Relaxed structures from a DFT study of these cases:
- a regular Si-Si bond with added F near the interface of SiO2 on relaxed Si0.25Ge0.75(001)
- a regular Si-Si bond near the interface of SiO2 on relaxed Si0.25Ge0.75(001)

They can include metastable forms and reference structures, such as a clean host or a free molecule. Learned potentials proposed many of the starting structures, and made any amorphous part.

A periodic cell (FGe70H4O72Si66, charge +2, net moment 1 μB), relaxed in r2SCAN:
213
Lattice="11.2212 0 0 0 11.2212 0 0.0683 0.5976 30.4881" pbc="T T T"
O 10.502 5.576 0.048
O 0.021 0.375 0.385
Ge 6.698 1.094 0.429
Ge 1.605 7.417 0.39
O 5.3 9.229 0.443
O 3.595 11.126 0.438
F 8.456 8.186 0.482
Si 10.134 10.438 0.721
Si 1.071 1.532 0.85
Si 4.2 4.341 0.752
Si 7.451 6.966 0.752
Si 9.688 4.464 0.908
Si 5.802 8.346 1.735
Si 2.814 0.361 1.835
Ge 5.694 2.857 1.863
Ge 2.708 5.806 1.885
Ge 0.099 8.677 1.891
Ge 8.362 0.155 1.979
Ge 11.081 3.022 2.132
Ge 8.48 5.729 2.413
Ge 4.247 7.213 3.243
Ge 7.045 9.812 3.297
Ge 1.571 10.025 3.28
Ge 4.199 1.582 3.356
Ge 1.394 4.38 3.43
Ge 9.684 1.581 3.482
Ge 6.97 4.26 3.517
Ge 9.962 7.311 3.463
Ge 0.029 0.137 4.727
Si 2.885 8.611 4.717
Ge 5.628 11.3 4.707
Si 2.847 2.996 4.776
Ge 5.536 5.764 4.779
Si 8.486 8.62 4.811
Si 8.394 2.953 4.925
Ge 0.043 5.813 4.868
Ge 1.429 1.581 6.124
Ge 7.065 7.175 6.122
Si 4.227 9.957 6.124
Ge 7.008 1.504 6.188
Si 4.181 4.364 6.18
Si 9.819 4.378 6.184
Ge 1.504 7.236 6.167
Si 9.858 9.986 6.16
Ge 5.63 8.593 7.536
Ge 2.845 11.361 7.538
Ge 5.593 2.963 7.567
Ge 11.234 2.981 7.556
Ge 2.843 5.774 7.596
Ge 8.439 5.762 7.583
Ge 0.026 8.607 7.574
Ge 8.475 11.355 7.583
Ge 4.2 1.569 9
Ge 9.845 1.576 8.995
Ge 7.045 4.335 8.994
Ge 1.428 4.358 8.992
Ge 4.241 7.198 8.99
Ge 9.827 7.194 8.994
Ge 1.454 9.975 9.004
Ge 7.053 9.959 8.983
Si 2.834 2.987 10.399
Si 8.47 2.969 10.395
Ge 11.212 5.741 10.409
Ge 5.617 5.756 10.406
Si 2.857 8.585 10.404
Si 8.431 8.589 10.394
Ge 0.029 11.38 10.43
Ge 5.637 11.375 10.41
Si 9.807 9.959 11.737
Ge 1.463 1.609 11.806
Ge 7.082 1.597 11.792
Si 9.823 4.327 11.781
Si 4.206 4.361 11.766
Ge 1.453 7.152 11.76
Ge 7.038 7.187 11.778
Si 4.239 9.959 11.759
Ge 11.179 8.541 13.102
Ge 11.242 3.007 13.233
Ge 5.654 3.052 13.173
Ge 2.823 5.709 13.219
Ge 8.429 5.724 13.156
Ge 5.587 8.572 13.204
Ge 2.908 11.384 13.165
Ge 8.487 11.363 13.195
Ge 1.395 9.953 14.426
Ge 4.339 1.601 14.586
Ge 9.846 1.595 14.647
Ge 9.839 7.08 14.563
Ge 4.142 7.182 14.643
Ge 7.089 9.918 14.584
Ge 1.447 4.337 14.742
Ge 7.002 4.465 14.687
Si 8.508 8.52 15.934
Si 2.667 8.591 15.927
Si 8.433 3.027 15.991
Ge 0.087 11.338 15.968
Ge 5.758 11.365 16.005
Si 2.887 2.866 16.055
Ge 11.242 5.812 16.155
Ge 5.572 5.92 16.155
Ge 3.778 10.362 17.041
Si 2.049 0.852 17.14
Si 10.311 9.494 17.113
Si 7.223 1.552 17.336
Si 0.843 7.83 17.274
Si 4.273 4.293 17.389
Ge 9.907 4.2 17.509
Si 7.063 7.395 17.451
H 10.929 3.149 17.964
O 8.449 0.886 18.231
O 7.756 6.274 18.39
O 3.316 5.093 18.496
O 6.498 8.554 18.476
H 3.989 9.999 18.506
Si 5.558 2.663 18.554
O 9.871 9.904 18.643
O 1.875 0.799 18.794
O 1.041 7.711 18.917
O 4.382 1.596 18.982
Si 8.895 5.511 19.247
Si 9.014 11.081 19.355
O 0.91 5.221 19.64
Si 2.944 1.588 19.731
O 2.302 3.049 19.827
Si 2.402 4.633 19.761
O 9.965 6.617 19.776
O 6.233 3.201 19.92
Si 0.346 6.702 19.984
Si 6.657 9.184 19.97
O 7.694 10.419 20.025
O 10.001 0.623 20.403
O 8.169 4.842 20.535
O 5.209 9.705 20.506
Si 6.712 4.294 20.995
O 5.601 5.468 21.031
O 7.172 8.048 21.023
O 3.19 1.011 21.2
O 3.007 5.126 21.162
O 3.963 7.528 21.282
O 0.7 7.122 21.494
Si 4.236 5.996 21.707
Si 4.418 9.007 21.75
Si 10.558 11.457 21.888
O 10.064 9.926 22.064
O 3.124 9.843 22.215
O 0.94 11.466 22.187
O 6.821 3.533 22.398
Si 2.549 11.356 22.387
Si 6.952 8.031 22.634
O 9.843 1.22 22.944
O 5.537 8.798 22.935
Si 0.538 6.904 23.085
O 6.924 6.511 23.177
O 4.244 5.835 23.319
O 8.153 8.744 23.408
Si 9.695 9.166 23.433
O 11.104 5.478 23.46
O 10.743 7.989 23.684
O 3.087 0.664 23.823
O 1.964 7.039 23.822
Si 6.549 3.076 23.915
O 5.134 2.324 24.08
O 9.717 3.492 24.161
O 7.655 1.968 24.315
Si 9.269 1.964 24.252
Si 3.225 6.297 24.491
Si 10.117 4.959 24.626
Si 7.214 5.943 24.669
O 9.828 10.167 24.654
O 6.619 4.436 24.82
Si 4.075 1.401 24.874
O 8.816 5.894 24.852
O 2.778 4.984 25.315
O 3.952 7.337 25.489
O 9.819 1.305 25.631
O 6.561 6.985 25.742
O 3.166 2.4 25.765
Si 10.301 11.009 25.9
O 4.819 11.599 25.913
O 10.875 4.893 26.05
O 0.694 10.97 26.066
Si 3.181 3.873 26.401
Si 5.223 7.585 26.452
O 5.258 9.157 26.853
O 4.614 4.214 27.084
O 9.649 10.318 27.214
Si 4.557 10.591 27.165
O 2.953 10.463 27.32
Si 1.485 11.075 27.473
O 2.147 3.887 27.626
Si 10.645 4.982 27.629
O 5.053 6.728 27.831
O 1.396 1.383 27.97
O 9.127 5.448 28.009
Si 5.181 5.173 28.235
O 0.45 6.119 28.195
O 10.95 3.534 28.331
Si 1.22 2.893 28.472
O 6.685 4.669 28.529
Si 10.335 9.817 28.58
O 0.706 10.157 28.561
O 5.066 11.149 28.631
O 10.26 8.226 28.863
Si 8.006 5.332 29.165
Si 0.079 7.104 29.422
O 4.336 5.032 29.645
H 7.428 2.27 29.677
O 9.614 10.658 29.745
O 7.474 6.745 29.819
O 1.697 2.934 30.026
Si 5.092 11.284 30.256
O 8.637 4.42 30.367
H 2.782 8.948 30.403

A periodic cell (FGe70H4O72Si66, charge +3), relaxed in r2SCAN:
213
Lattice="11.2212 0 0 0 11.2212 0 0.0683 0.5976 30.4881" pbc="T T T"
O 10.51 5.578 0.044
O 0.02 0.378 0.39
Ge 6.697 1.091 0.415
Ge 1.602 7.421 0.366
O 5.302 9.227 0.442
O 3.595 11.122 0.44
F 8.458 8.189 0.485
Si 4.193 4.338 0.739
Si 7.456 6.963 0.739
Si 10.132 10.44 0.71
Si 1.071 1.536 0.846
Si 9.691 4.464 0.89
Si 5.804 8.346 1.731
Si 2.815 0.358 1.832
Ge 5.693 2.854 1.854
Ge 2.7 5.81 1.87
Ge 0.099 8.673 1.879
Ge 8.359 0.158 1.971
Ge 11.075 3.026 2.132
Ge 8.483 5.726 2.406
Ge 4.242 7.208 3.228
Ge 4.2 1.584 3.347
Ge 7.048 9.813 3.288
Ge 1.569 10.021 3.267
Ge 1.394 4.384 3.417
Ge 9.96 7.31 3.449
Ge 9.681 1.581 3.471
Ge 6.97 4.257 3.501
Ge 0.031 0.136 4.721
Si 2.886 8.609 4.712
Ge 5.628 11.3 4.704
Si 2.846 2.998 4.77
Ge 5.536 5.767 4.771
Si 8.485 8.621 4.808
Si 8.391 2.953 4.923
Ge 0.043 5.814 4.863
Ge 1.43 1.581 6.114
Ge 7.064 7.174 6.112
Si 4.228 9.956 6.114
Ge 7.006 1.503 6.181
Si 4.184 4.364 6.169
Si 9.819 4.377 6.173
Ge 1.504 7.235 6.156
Si 9.86 9.987 6.151
Ge 5.63 8.592 7.537
Ge 2.845 11.362 7.537
Ge 5.591 2.965 7.57
Ge 11.235 2.981 7.556
Ge 2.845 5.774 7.595
Ge 8.437 5.763 7.583
Ge 0.027 8.608 7.574
Ge 8.475 11.353 7.584
Ge 4.2 1.567 8.995
Ge 9.845 1.576 8.989
Ge 7.046 4.335 8.99
Ge 1.431 4.356 8.984
Ge 4.241 7.197 8.985
Ge 9.829 7.193 8.987
Ge 1.456 9.975 8.997
Ge 7.053 9.958 8.979
Si 2.834 2.986 10.407
Si 8.47 2.968 10.402
Ge 11.215 5.742 10.414
Ge 5.617 5.757 10.415
Si 2.856 8.585 10.41
Si 8.431 8.588 10.4
Ge 0.03 11.381 10.433
Ge 5.638 11.375 10.418
Si 9.811 9.958 11.735
Ge 1.462 1.606 11.807
Ge 7.082 1.596 11.794
Si 9.827 4.326 11.78
Si 4.208 4.358 11.768
Ge 1.456 7.15 11.76
Ge 7.041 7.187 11.78
Si 4.241 9.957 11.758
Ge 11.181 8.541 13.114
Ge 11.242 3.007 13.246
Ge 5.656 3.051 13.188
Ge 2.824 5.707 13.231
Ge 8.432 5.723 13.167
Ge 5.586 8.572 13.216
Ge 2.909 11.382 13.174
Ge 8.49 11.363 13.206
Ge 1.4 9.95 14.432
Ge 4.34 1.596 14.593
Ge 9.844 7.077 14.57
Ge 7.095 9.915 14.589
Ge 9.851 1.589 14.656
Ge 7.006 4.465 14.697
Ge 4.143 7.181 14.65
Ge 1.448 4.335 14.752
Si 8.509 8.516 15.945
Si 2.669 8.591 15.939
Si 8.438 3.029 16.004
Ge 0.091 11.332 15.98
Ge 5.76 11.361 16.016
Si 2.89 2.861 16.065
Ge 11.24 5.808 16.172
Ge 5.573 5.919 16.168
Si 10.311 9.489 17.125
Ge 3.784 10.358 17.056
Si 2.055 0.847 17.154
Si 7.228 1.549 17.343
Si 0.846 7.829 17.286
Si 4.272 4.294 17.397
Ge 9.91 4.196 17.531
Si 7.063 7.396 17.465
H 10.934 3.142 17.972
O 8.456 0.882 18.227
O 7.757 6.267 18.389
O 3.312 5.095 18.494
O 6.5 8.557 18.481
H 3.999 9.993 18.518
Si 5.56 2.662 18.564
O 9.866 9.899 18.649
O 1.88 0.793 18.802
O 1.047 7.715 18.924
O 4.383 1.599 18.99
Si 8.895 5.518 19.262
Si 9.013 11.081 19.362
O 0.907 5.225 19.636
Si 2.943 1.591 19.742
O 2.296 3.051 19.816
Si 2.398 4.635 19.764
O 9.967 6.628 19.771
O 6.252 3.209 19.913
Si 0.348 6.706 19.992
Si 6.654 9.188 19.979
O 7.686 10.428 20.023
O 10.004 0.624 20.402
O 8.171 4.852 20.55
O 5.203 9.705 20.506
Si 6.712 4.299 21.003
O 5.597 5.469 21.026
O 7.175 8.053 21.027
O 3.188 1.018 21.21
O 3.005 5.124 21.162
O 3.959 7.528 21.282
O 0.702 7.124 21.498
Si 4.235 5.996 21.709
Si 4.413 9.006 21.754
Si 10.556 11.455 21.89
O 10.058 9.924 22.059
O 3.12 9.845 22.214
O 0.937 11.466 22.187
O 6.809 3.531 22.4
Si 2.544 11.355 22.393
Si 6.952 8.034 22.64
O 9.835 1.219 22.94
O 5.535 8.798 22.936
Si 0.539 6.906 23.09
O 6.924 6.511 23.176
O 4.243 5.833 23.319
O 8.152 8.746 23.414
Si 9.695 9.167 23.432
O 11.109 5.478 23.46
O 10.741 7.989 23.685
O 3.082 0.661 23.828
O 1.966 7.045 23.823
Si 6.544 3.076 23.919
O 5.125 2.331 24.086
O 9.702 3.495 24.143
Si 9.26 1.966 24.246
O 7.647 1.965 24.314
Si 3.224 6.297 24.491
Si 10.115 4.955 24.618
O 9.838 10.174 24.647
Si 7.217 5.944 24.669
O 6.622 4.437 24.822
Si 4.069 1.403 24.876
O 8.82 5.897 24.851
O 2.772 4.985 25.314
O 3.955 7.334 25.49
O 9.817 1.314 25.627
O 6.566 6.986 25.742
O 3.156 2.397 25.769
Si 10.302 11.02 25.894
O 4.815 11.601 25.914
O 10.872 4.871 26.043
O 0.694 10.985 26.07
Si 3.176 3.873 26.396
Si 5.226 7.586 26.448
O 5.259 9.157 26.852
O 4.612 4.213 27.077
O 9.647 10.324 27.207
Si 4.554 10.589 27.159
O 2.952 10.46 27.326
Si 1.486 11.077 27.475
O 2.149 3.89 27.63
Si 10.645 4.974 27.619
O 5.059 6.729 27.831
O 1.403 1.38 27.991
O 9.128 5.444 28.003
Si 5.181 5.173 28.222
O 0.445 6.12 28.18
O 10.952 3.535 28.339
Si 1.224 2.896 28.472
O 6.681 4.663 28.529
Si 10.331 9.819 28.568
O 0.703 10.154 28.56
O 5.065 11.147 28.628
O 10.25 8.229 28.861
Si 8.004 5.329 29.152
Si 0.072 7.104 29.403
O 4.335 5.032 29.638
H 7.432 2.273 29.67
O 9.611 10.66 29.739
O 7.479 6.743 29.812
O 1.7 2.944 30.032
Si 5.089 11.28 30.247
O 8.636 4.42 30.361
H 2.784 8.956 30.4

A periodic cell (FGe70H4O72Si66, net moment 1 μB), relaxed in r2SCAN:
213
Lattice="11.2212 0 0 0 11.2212 0 0.0683 0.5976 30.4881" pbc="T T T"
H 2.689 8.46 0.034
O 10.591 5.603 0.111
O 3.584 11.106 0.435
O 11.052 0.192 0.497
Ge 6.691 1.143 0.499
Ge 1.679 7.42 0.513
O 5.385 9.288 0.451
F 3.042 3.056 0.557
Si 4.149 4.222 0.723
Si 0.907 1.385 0.755
Si 6.939 6.534 0.776
Si 9.697 4.488 0.89
Si 10.01 10.237 0.904
Si 5.91 8.401 1.73
Si 2.745 0.365 1.789
Ge 5.725 2.913 1.94
Ge 2.864 5.829 1.938
Ge 0.101 8.584 2.017
Ge 8.31 0.145 2.063
Ge 11.096 3.003 2.072
Ge 8.422 5.731 2.37
Ge 4.176 1.579 3.323
Ge 4.327 7.253 3.271
Ge 1.589 10.016 3.314
Ge 1.426 4.395 3.374
Ge 7.015 9.831 3.385
Ge 9.718 1.589 3.49
Ge 9.908 7.25 3.512
Ge 7.022 4.215 3.573
Ge 0.036 0.128 4.74
Si 2.923 8.608 4.738
Ge 5.555 11.305 4.735
Si 2.834 2.991 4.755
Ge 5.574 5.744 4.792
Si 8.473 8.604 4.849
Ge 0.034 5.746 4.859
Si 8.434 2.927 4.967
Ge 1.435 1.583 6.134
Ge 1.496 7.213 6.145
Ge 6.997 1.489 6.195
Si 4.179 4.354 6.173
Si 9.837 4.351 6.234
Ge 7.06 7.157 6.162
Si 4.212 9.952 6.181
Si 9.859 9.98 6.179
Ge 0.026 2.962 7.582
Ge 5.591 2.959 7.561
Ge 2.836 5.763 7.58
Ge 8.448 5.75 7.6
Ge 0.033 8.589 7.564
Ge 5.628 8.582 7.557
Ge 8.463 11.343 7.587
Ge 2.832 11.367 7.559
Ge 4.2 1.573 9.013
Ge 9.838 1.565 9.01
Ge 7.04 4.328 9.006
Ge 1.435 4.353 9.009
Ge 4.226 7.186 8.998
Ge 9.831 7.191 9.009
Ge 7.051 9.949 9.005
Ge 1.444 9.967 9.017
Si 2.841 2.99 10.404
Si 8.466 2.964 10.394
Ge 5.607 5.746 10.399
Ge 11.212 5.735 10.408
Si 2.853 8.58 10.402
Si 8.433 8.584 10.399
Ge 5.633 11.373 10.408
Ge 11.238 11.367 10.432
Ge 1.459 1.609 11.805
Ge 7.077 1.595 11.797
Si 9.816 4.326 11.787
Si 4.204 4.361 11.78
Ge 1.445 7.152 11.765
Ge 7.029 7.179 11.778
Si 4.233 9.961 11.764
Si 9.799 9.956 11.754
Ge 11.176 8.54 13.096
Ge 5.65 3.05 13.169
Ge 11.239 3.007 13.226
Ge 2.817 5.712 13.212
Ge 8.419 5.722 13.154
Ge 5.584 8.571 13.193
Ge 2.903 11.387 13.159
Ge 8.477 11.366 13.193
Ge 1.383 9.961 14.422
Ge 4.334 1.607 14.59
Ge 9.835 1.603 14.643
Ge 9.831 7.087 14.56
Ge 4.132 7.187 14.635
Ge 7.077 9.922 14.584
Ge 1.443 4.341 14.739
Ge 6.991 4.459 14.69
Si 8.506 8.533 15.93
Si 2.659 8.599 15.916
Si 8.422 3.022 15.996
Ge 0.078 11.35 15.961
Ge 5.75 11.364 16.007
Si 2.883 2.877 16.06
Ge 11.235 5.818 16.143
Ge 5.554 5.922 16.144
Ge 3.761 10.371 17.037
Si 2.035 0.865 17.136
Si 10.304 9.516 17.116
Si 7.208 1.55 17.344
Si 0.832 7.841 17.251
Si 4.262 4.308 17.404
Si 7.048 7.399 17.414
Ge 9.892 4.218 17.5
H 10.908 3.175 17.99
O 8.409 0.898 18.294
O 7.73 6.297 18.387
O 6.468 8.568 18.431
O 3.289 5.089 18.521
H 3.956 10.015 18.507
Si 5.554 2.676 18.555
O 9.888 9.941 18.658
O 1.859 0.813 18.797
O 1.035 7.724 18.899
O 4.361 1.63 18.992
Si 8.876 5.535 19.229
Si 8.999 11.08 19.387
Si 2.923 1.603 19.732
O 0.876 5.244 19.666
Si 2.363 4.64 19.777
O 9.94 6.649 19.764
O 2.26 3.055 19.864
O 6.271 3.156 19.93
Si 6.631 9.157 19.935
Si 0.321 6.739 19.969
O 7.697 10.365 20.048
O 9.956 0.621 20.474
O 8.148 4.876 20.527
O 5.189 9.687 20.485
Si 6.722 4.265 20.997
O 7.108 7.975 20.956
O 5.543 5.373 21.051
O 3.191 1.01 21.195
O 2.947 5.14 21.186
O 3.978 7.502 21.318
O 0.665 7.223 21.467
Si 4.207 5.957 21.737
Si 4.423 8.997 21.748
Si 10.56 11.489 21.949
O 3.139 9.843 22.224
O 10.032 9.988 22.196
O 0.951 11.453 22.178
O 6.917 3.506 22.398
Si 2.559 11.357 22.386
Si 6.924 7.956 22.568
O 5.565 8.803 22.911
O 9.939 1.29 23.032
Si 0.509 6.946 23.049
O 6.832 6.443 23.117
O 10.993 5.53 23.308
O 4.196 5.783 23.347
O 8.179 8.569 23.314
Si 9.649 9.14 23.501
O 10.794 8.051 23.745
O 3.08 0.68 23.822
O 1.935 7.003 23.787
Si 6.608 3.051 23.91
O 5.269 2.159 23.994
Si 9.412 1.986 24.391
O 7.804 2.091 24.408
O 10.018 3.461 24.461
Si 3.204 6.334 24.508
Si 10.161 5.043 24.607
Si 7.138 5.909 24.621
Si 4.107 1.421 24.84
O 6.505 4.42 24.795
O 8.738 5.789 24.758
O 9.519 10.046 24.8
O 3.954 7.456 25.393
O 2.779 5.113 25.461
O 3.284 2.563 25.613
O 9.881 1.18 25.715
O 6.539 7.007 25.665
O 10.995 5.385 25.943
Si 10.187 10.842 25.997
O 4.743 11.639 25.955
O 0.57 10.568 26.061
Si 3.261 3.932 26.444
Si 5.216 7.649 26.387
O 5.269 9.217 26.801
O 4.687 4.269 27.119
Si 4.505 10.602 27.187
O 2.899 10.392 27.321
O 9.556 10.302 27.388
Si 1.407 10.976 27.397
O 1.301 1.359 27.475
Si 10.762 5.134 27.514
O 2.247 3.773 27.669
O 5.034 6.807 27.757
O 10.925 3.551 27.868
O 9.269 5.629 27.926
Si 1.101 2.782 28.199
Si 5.272 5.279 28.232
O 0.641 6.03 28.307
O 6.828 4.868 28.368
O 5.017 11.16 28.64
Si 10.322 9.753 28.703
O 0.63 10.331 28.671
O 10.457 8.15 28.79
Si 8.134 5.495 29.066
Si 0.238 7.069 29.492
O 4.558 5.172 29.667
O 7.667 6.924 29.743
H 7.477 2.307 29.766
O 1.252 2.573 29.766
O 9.481 10.265 29.978
O 8.714 4.511 30.236
Si 5.102 11.328 30.274

A periodic cell (FGe70H4O72Si66, charge +1), relaxed in r2SCAN:
213
Lattice="11.2212 0 0 0 11.2212 0 0.0683 0.5976 30.4881" pbc="T T T"
O 10.622 5.554 0.067
O 11.153 0.328 0.334
Ge 1.659 7.443 0.443
O 5.376 9.309 0.438
O 3.602 11.146 0.425
Ge 6.705 1.154 0.457
F 5.664 5.726 0.609
Si 4.391 4.474 0.711
Si 1.004 1.478 0.805
Si 7.156 6.721 0.765
Si 10.103 10.381 0.811
Si 9.72 4.483 0.889
Si 5.936 8.496 1.746
Si 2.783 0.366 1.81
Ge 5.667 2.854 1.916
Ge 2.784 5.813 1.889
Ge 0.123 8.666 1.948
Ge 8.371 0.209 2.013
Ge 11.091 3.015 2.108
Ge 8.481 5.735 2.385
Ge 4.326 7.247 3.219
Ge 1.6 10.034 3.308
Ge 4.168 1.578 3.354
Ge 1.42 4.402 3.389
Ge 7.079 9.895 3.362
Ge 9.721 1.609 3.511
Ge 6.987 4.234 3.529
Ge 9.941 7.319 3.476
Ge 0.049 0.147 4.743
Ge 5.597 0.109 4.731
Si 2.94 8.619 4.711
Si 2.839 3.012 4.767
Ge 0.048 5.803 4.842
Ge 5.573 5.771 4.774
Si 8.495 8.635 4.836
Si 8.422 2.968 4.945
Ge 1.444 1.601 6.138
Ge 1.518 7.238 6.14
Ge 7.074 7.183 6.141
Ge 7.013 1.523 6.197
Si 4.191 4.376 6.17
Si 9.841 4.389 6.205
Si 4.237 9.963 6.155
Si 9.875 9.998 6.179
Ge 2.852 0.154 7.544
Ge 5.642 8.598 7.545
Ge 0.025 2.99 7.565
Ge 5.6 2.979 7.561
Ge 2.847 5.781 7.576
Ge 8.457 5.774 7.587
Ge 0.05 8.607 7.562
Ge 8.478 11.367 7.582
Ge 4.212 1.583 9.006
Ge 9.851 1.585 9.003
Ge 7.053 4.347 8.998
Ge 1.442 4.368 8.998
Ge 4.241 7.202 8.991
Ge 9.844 7.205 9.001
Ge 1.462 9.983 9.011
Ge 7.063 9.966 8.994
Si 2.847 2.999 10.393
Si 8.475 2.978 10.387
Ge 11.222 5.746 10.403
Ge 5.619 5.761 10.394
Si 2.865 8.591 10.396
Si 8.445 8.598 10.388
Ge 0.032 11.383 10.423
Ge 5.645 11.385 10.403
Si 9.812 9.966 11.743
Ge 1.471 1.619 11.801
Ge 7.089 1.605 11.792
Si 9.826 4.335 11.78
Si 4.214 4.369 11.769
Ge 1.457 7.161 11.76
Ge 7.042 7.192 11.773
Si 4.246 9.969 11.758
Ge 8.43 5.73 13.146
Ge 11.184 8.546 13.09
Ge 11.246 3.014 13.219
Ge 5.66 3.058 13.162
Ge 2.829 5.718 13.205
Ge 5.595 8.578 13.19
Ge 2.913 11.392 13.153
Ge 8.489 11.369 13.186
Ge 1.396 9.962 14.417
Ge 4.345 1.611 14.581
Ge 9.846 1.604 14.636
Ge 9.84 7.09 14.557
Ge 4.146 7.189 14.633
Ge 7.09 9.924 14.582
Ge 1.451 4.346 14.731
Ge 7.004 4.466 14.683
Si 8.51 8.527 15.933
Si 2.669 8.598 15.914
Si 2.887 2.874 16.046
Si 8.434 3.025 15.986
Ge 0.087 11.348 15.952
Ge 5.76 11.37 15.998
Ge 11.246 5.819 16.139
Ge 5.569 5.922 16.143
Ge 3.776 10.37 17.03
Si 2.045 0.86 17.124
Si 10.315 9.51 17.106
Si 7.219 1.555 17.337
Si 0.843 7.838 17.257
Si 4.269 4.3 17.385
Si 7.064 7.385 17.436
Ge 9.912 4.206 17.492
H 10.936 3.16 17.961
O 8.426 0.896 18.27
O 7.746 6.263 18.387
Si 5.554 2.671 18.545
O 3.306 5.088 18.503
O 6.497 8.538 18.475
H 3.981 10.012 18.498
O 9.895 9.933 18.645
O 1.866 0.804 18.782
O 1.036 7.716 18.905
O 4.371 1.611 18.978
Si 8.895 5.505 19.232
Si 9.011 11.08 19.368
Si 2.932 1.591 19.718
O 0.903 5.233 19.663
O 2.279 3.048 19.839
Si 2.391 4.631 19.764
O 9.954 6.622 19.768
O 6.233 3.182 19.924
Si 0.334 6.719 19.973
Si 6.66 9.158 19.967
O 7.711 10.38 20.04
O 9.973 0.618 20.45
O 8.171 4.834 20.528
O 5.216 9.693 20.503
Si 6.723 4.271 20.992
O 5.602 5.437 21.05
O 7.154 8.013 21.026
O 3.183 1 21.185
O 3.002 5.114 21.169
O 3.971 7.511 21.27
O 0.671 7.176 21.482
Si 4.235 5.978 21.707
Si 4.418 8.992 21.738
Si 10.553 11.461 21.925
O 3.122 9.826 22.198
O 10.029 9.951 22.151
O 0.94 11.44 22.175
O 6.858 3.504 22.395
Si 2.548 11.338 22.367
Si 6.93 7.997 22.635
O 5.527 8.784 22.933
O 9.903 1.24 23.01
Si 0.499 6.917 23.064
O 6.881 6.485 23.197
O 4.232 5.835 23.32
O 10.997 5.505 23.37
O 8.14 8.681 23.414
Si 9.661 9.156 23.496
O 10.759 8.019 23.728
O 3.078 0.643 23.808
O 1.924 6.983 23.809
Si 6.569 3.039 23.906
O 5.177 2.237 24.046
O 7.699 1.969 24.342
Si 9.312 1.958 24.324
O 9.787 3.478 24.299
Si 3.205 6.288 24.485
Si 10.112 5 24.622
Si 7.164 5.912 24.688
O 6.585 4.398 24.812
O 9.686 10.107 24.768
Si 4.083 1.365 24.851
O 8.768 5.865 24.871
O 2.803 4.976 25.327
O 3.907 7.361 25.469
O 9.825 1.26 25.699
O 3.208 2.403 25.724
O 6.496 6.931 25.778
O 4.774 11.549 25.91
O 10.969 5.087 25.987
Si 10.237 10.948 25.986
O 0.63 10.816 26.115
Si 3.242 3.859 26.392
Si 5.157 7.567 26.47
O 5.22 9.136 26.882
O 4.692 4.199 27.043
Si 4.517 10.573 27.187
O 9.591 10.335 27.345
O 2.913 10.43 27.371
Si 1.438 11.038 27.502
O 2.224 3.854 27.627
Si 10.737 5.058 27.571
O 4.929 6.72 27.848
O 1.36 1.384 27.85
O 9.22 5.538 27.931
O 10.974 3.562 28.185
Si 5.172 5.166 28.234
O 0.578 6.109 28.219
Si 1.217 2.88 28.403
O 6.737 4.872 28.51
O 5.054 11.175 28.621
Si 10.306 9.766 28.674
O 0.647 10.229 28.67
O 10.339 8.162 28.84
Si 8.105 5.485 29.09
Si 0.19 7.091 29.447
O 4.331 4.849 29.601
H 7.447 2.361 29.724
O 7.741 6.971 29.736
O 9.5 10.381 29.933
O 1.612 2.867 29.969
Si 5.11 11.349 30.247
O 8.666 4.531 30.292
H 2.795 9.019 30.454
